Within DFT-HSE06, Ruddlesden-Popper Sr2SnO4 in I4/mmm is found to have a net magnetization of 0.0 μ_B/atom.
Ac1 O6 Ra2 Ta1 in R3 was studied in DFT-HSE06, where its net magnetization equals 0.0 μ_B/atom.